Calculated properties

Compound & Symmetry & Theory & Remark & Result \\
\hline
La2FeGeO6 & P-1 & r2SCAN+U & - & elastic shear modulus 60.2 GPa; tensile modulus 161 GPa; lateral contraction ratio ν 0.34; density ρ 6.89 g/cm³; bulk modulus 162 GPa; universal anisotropy 0.26 \\
Mn$_3$RhAs$_4$ & P2/m, No. 10 & DFT (r2SCAN) & metallic, and in good metals electrons carry most of the heat & Pugh ratio (K/G) 2.06; speed of sound (longitudinal) 4.67 km/s; S-wave velocity V$_S$ 2.53 km/s; average sound speed v$_{avg}$ 2.83 km/s; Debye characteristic temperature 325 K; κ$_L$,min 0.81 W/mK \\